{"formula": "ordered Si0.5Ge0.375Sn0.125", "sg": "Pmm2", "case": "+3% biaxial strain in the (010) plane", "xc": "r2SCAN meta-GGA", "wavenumber of the lowest-lying optical phonon at the Brillouin zone centre (negative if imaginary) [1/cm]": 77.53}
{"formula": "Ti6IrCo", "sg": "I4/mmm", "xc": "MACE-MPA-0 (machine-learned potential)", "wavenumber of the lowest-lying optical phonon at the Brillouin zone centre (negative if imaginary) [1/cm]": 123.9}
{"formula": "Ti4Mn3Rh", "sg": "P4/mmm", "xc": "MACE-MPA-0 (machine-learned potential)", "wavenumber of the lowest-lying optical phonon at the Brillouin zone centre (negative if imaginary) [1/cm]": 73.27}
{"formula": "KLuTe2", "sg": "R-3m", "xc": "BEEF-vdW", "wavenumber of the lowest-lying optical phonon at the Brillouin zone centre (negative if imaginary) [1/cm]": 88.66}
{"formula": "Al2Mg3O6", "sg": "R3m", "xc": "MACE-MPA-0 (machine-learned potential)", "wavenumber of the lowest-lying optical phonon at the Brillouin zone centre (negative if imaginary) [1/cm]": 81.15}
{"formula": "PdTa4", "sg": "Fmmm", "xc": "EAM (force field)", "remark": "doubtful: it relaxed to a cell whose proportions differ from the given one's by over 8%", "wavenumber of the lowest-lying optical phonon at the Brillouin zone centre (negative if imaginary) [1/cm]": 35.54}
{"formula": "GaMnNbRu", "sg": "F-43m", "xc": "MACE-MPA-0 (machine-learned potential)", "wavenumber of the lowest-lying optical phonon at the Brillouin zone centre (negative if imaginary) [1/cm]": 207.5}
{"formula": "GeO6PbTe", "sg": "P312", "xc": "GGA-PBEsol", "wavenumber of the lowest-lying optical phonon at the Brillouin zone centre (negative if imaginary) [1/cm]": 79.76, "mean high-frequency relative permittivity": 4.510, "mean long-wavelength refractive index": 2.124, "double refraction (ne − no)": -0.017}
{"formula": "CuW9", "sg": "Cmmm", "xc": "PET-OMat-S (machine-learned potential)", "wavenumber of the lowest-lying optical phonon at the Brillouin zone centre (negative if imaginary) [1/cm]": 25.37}
{"formula": "YbGa2P2", "sg": "P-3m1", "xc": "r2SCAN meta-GGA", "wavenumber of the lowest-lying optical phonon at the Brillouin zone centre (negative if imaginary) [1/cm]": 87.09}
{"formula": "O2SSbZr4", "sg": "P-6m2", "xc": "GGA-PBEsol", "wavenumber of the lowest-lying optical phonon at the Brillouin zone centre (negative if imaginary) [1/cm]": 88.39}
{"formula": "AgAl6Co", "sg": "R-3", "xc": "HSE06 hybrid DFT", "wavenumber of the lowest-lying optical phonon at the Brillouin zone centre (negative if imaginary) [1/cm]": -92.87}
{"formula": "Cd4S4SeZn", "sg": "R3m", "xc": "SevenNet-0 (machine-learned potential)", "wavenumber of the lowest-lying optical phonon at the Brillouin zone centre (negative if imaginary) [1/cm]": 24.36}
{"formula": "In3LiP2Te2", "sg": "P-4m2", "xc": "N12", "wavenumber of the lowest-lying optical phonon at the Brillouin zone centre (negative if imaginary) [1/cm]": 35.82}
{"formula": "AuBa2ScSe6", "sg": "Fm-3m", "xc": "MACE-MPA-0 (machine-learned potential)", "wavenumber of the lowest-lying optical phonon at the Brillouin zone centre (negative if imaginary) [1/cm]": -59.88}
{"formula": "Fe5NiRe", "sg": "R3m", "xc": "MACE-MPA-0 (machine-learned potential)", "wavenumber of the lowest-lying optical phonon at the Brillouin zone centre (negative if imaginary) [1/cm]": 27.26}